rVV10 gives Ag₂TeF₆ [R-3, No. 148] (remark: without LO-TO splitting) a highest Γ-point phonon frequency of 452 cm^-1. PET-OMat-S (machine-learned potential) gives Ga₂Mo₅Hf [P-4m2, No. 115] (with the lattice vectors of HfCr₅Ga₂) (remark: without LO-TO splitting) a highest Γ-point phonon frequency of 366 cm^-1. PET-OMAD-S (machine-learned potential) gives Ta₂NbC₂ [R-3m, No. 166] (with the lattice vectors of NbV₂C₂) (remark: without LO-TO splitting) a highest Γ-point phonon frequency of 790 cm^-1. DFT (PBEsol) predicts that L12 Al₃Ti [Pm-3m, No. 221] (sheared by +1.5% between the [110] and [001] axes) (remark: without LO-TO splitting) has a highest Γ-point phonon frequency of 356 cm^-1.